1. c-indium oxide, Be replacing In, charge +1, spin 1, on the In site with 6 O at a mean 2.19 Å, about C1 symmetry, nucleus: Be with 3 O at 1.59 to 1.66 Å, part of the defect, 2.95 Å from the atom with the most spin: PBEsol on HSE06 geometries (remark: a lower, rearranged state exists) isotropic ⁹Be hyperfine coupling a 0.32 MHz, axial ⁹Be hyperfine coupling b (A∥ = a + 2b) 0.14 MHz, quadrupole coupling eQVzz/h of ⁹Be 1.92 MHz, net spin on the atom (in its Voronoi cell) -0.004 electrons
2. zinc-blende gallium arsenide, O replacing As paired with Be replacing Ga, charge -1, spin 1/2, about Cs symmetry, nucleus: Be with 1 O at 1.62 Å and 3 As at 2.32 to 2.47 Å, part of the defect, 3.75 Å from the atom with the most spin: DD-PBE0 on HSE06 geometries (remark: this charge is never the stable one) isotropic ⁹Be hyperfine coupling a 0.00 MHz, axial ⁹Be hyperfine coupling b (A∥ = a + 2b) -0.24 MHz, quadrupole coupling eQVzz/h of ⁹Be -0.92 MHz, net spin on the atom (in its Voronoi cell) 0.011 electrons
3. monoclinic gallium oxide, Hf replacing Ga paired with Be replacing Ga, charge +1, spin 1/2, on the Ga site with 4 O at a mean 1.84 Å and the Ga site with 6 O at a mean 2.00 Å, about C1 symmetry, nucleus: Be with 4 O at 1.60 to 1.87 Å, part of the defect, 1.87 Å from the atom with the most spin: PBEsol on HSE06 geometries isotropic ⁹Be hyperfine coupling a 2.59 MHz, axial ⁹Be hyperfine coupling b (A∥ = a + 2b) -0.77 MHz, quadrupole coupling eQVzz/h of ⁹Be 0.80 MHz, net spin on the atom (in its Voronoi cell) -0.007 electrons
4. 4H-silicon carbide, Ti replacing Si paired with Be replacing Si, 4H polytype, charge -1, spin 1/2, on the hexagonal site of Si and the quasi-cubic site of Si, about C1 symmetry, nucleus: Be with 3 C at 1.82 to 1.84 Å, part of the defect, 2.25 Å from the atom with the most spin: DD-PBE0 on HSE06 geometries isotropic ⁹Be hyperfine coupling a 2.52 MHz, axial ⁹Be hyperfine coupling b (A∥ = a + 2b) -1.41 MHz, quadrupole coupling eQVzz/h of ⁹Be 1.55 MHz, net spin on the atom (in its Voronoi cell) 0.053 electrons
5. w-aluminum nitride, S replacing N paired with Be replacing Al, charge +1, spin 1/2, about Cs symmetry, nucleus: Be with 2 N at 1.63 Å and 1 S at 2.04 Å, part of the defect, 2.5 Å from the atom with the most spin: r2SCAN on HSE06 geometries isotropic ⁹Be hyperfine coupling a 2.36 MHz, axial ⁹Be hyperfine coupling b (A∥ = a + 2b) -0.59 MHz, quadrupole coupling eQVzz/h of ⁹Be -2.07 MHz, net spin on the atom (in its Voronoi cell) 0.007 electrons
6. cubic diamond (carbon), C vacancy paired with a substitutional Be impurity, charge -2, spin 1, about C3v symmetry, nucleus: Be with 3 C at 1.73 Å, part of the defect, 2.32 Å from the atom with the most spin: PBEsol on HSE06 geometries isotropic ⁹Be hyperfine coupling a 3.24 MHz, axial ⁹Be hyperfine coupling b (A∥ = a + 2b) -0.21 MHz, quadrupole coupling eQVzz/h of ⁹Be 1.12 MHz, net spin on the atom (in its Voronoi cell) 0.013 electrons